Calculated properties

| formula | system | method | result |
|---|---|---|---|
| solid Zn2(C9H18NO)2(Et)2 (C9H18NO has SMILES CC1(C)CCCC(C)(C)N1[O-]) | molecular crystal, space group C2/c, 2 formula units per primitive cell | rev-vdW-DF2 | d_avg(Zn–O) 1.975 Å; d_avg(Zn–C) 1.949 Å; shortest intermolecular d(H···H) 2.05 Å; smallest intermolecular C–H separation 2.76 Å; shortest intermolecular d(C···C) 3.77 Å |
| solid Zn(C10H18NO)2 (C10H18NO has SMILES CCC(CC)N=C(C)C=C(C)[O-]) | molecular crystal, space group P21/c, 4 formula units per primitive cell | rev-vdW-DF2 | d_avg(Zn–O) 1.973 Å; d_avg(Zn–N) 2.004 Å; smallest intermolecular C–H separation 2.55 Å; shortest intermolecular d(H···H) 2.13 Å; smallest intermolecular O–H separation 2.48 Å; smallest intermolecular Zn–C separation 4.12 Å |
| solid Zn4(dmae)4(Me)4 | molecular crystal, space group P42/n, 2 formula units per primitive cell | rev-vdW-DF2 | d_avg(Zn–O) 1.996 Å; d_avg(Zn–C) 1.975 Å; d_avg(Zn–N) 2.245 Å; shortest intermolecular d(H···H) 2.15 Å; smallest intermolecular C–H separation 3.07 Å; shortest intermolecular d(C···C) 3.88 Å |
| solid Zn(tmeda)(C8H4F3O2S)2 (C8H4F3O2S has SMILES O=C(C=C([O-])C(F)(F)F)c1cccs1) | molecular crystal, space group P21/c, 4 formula units per primitive cell | rev-vdW-DF2 | d_avg(Zn–O) 2.098 Å; d_avg(Zn–N) 2.216 Å; smallest intermolecular F–H separation 2.34 Å; smallest intermolecular C–H separation 2.75 Å; smallest intermolecular F–C separation 3.02 Å |